- ordered Ba$_{0.5}$Sr$_{0.5}$PdGa [P$\bar{3}$m1]: DFT (r2SCAN) theoretical band gap 0.0 eV
- Ba$_5$Si$_8$O$_{21}$ [C2/c]: DFT (r2SCAN) mean Bader charge (Ba) 1.68 e, mean Bader charge (Si) 3.32 e, mean Bader charge (O) -1.66 e
- EuGaSn [P63/mmc]: DFT (r2SCAN) (remark: metallic, and in good metals electrons carry most of the heat) bulk over shear modulus 1.43, longitudinal sound speed 3.57 km/s, transverse sound speed 2.15 km/s, mean sound speed 2.38 km/s, Debye temperature 236 K, minimum lattice thermal conductivity 0.49 W/(m K)
- Zn$_{15}$Ir$_2$Y$_2$ [R$\bar{3}$m]: DFT (r2SCAN) permittivity at 633 nm (ε1) -10, permittivity at 633 nm (ε2) 18
- Al$_5$Ag$_2$La [Immm]: DFT (r2SCAN) colour CIELAB (L*) 84, colour CIELAB (a*) -2, colour CIELAB (b*) 1, colour CIELAB (C*) 3
- Hf2ZrPd4Sb4 [Pm]: DFT (r2SCAN) resistivity times mean free path along worst axis 275 ×10⁻¹⁶ Ω m²
- C$_5$H$_6$N$_2$OS [P2$_1$/c]: r²SCAN+rVV10 bulk modulus 17 GPa
- RuHf$_{10}$Sb$_5$ [I422]: DFT (r2SCAN) electrons per atom (filled shells, Hf 5d) 3.2, band centre from the Fermi level (filled shells, Hf 5d) -2.07 eV, electrons per atom (filled shells, Ru 4d) 7.3, band centre from the Fermi level (filled shells, Ru 4d) -2.59 eV, electrons per atom (filled shells, Sb 5s) 1.4, band centre from the Fermi level (filled shells, Sb 5s) -10.68 eV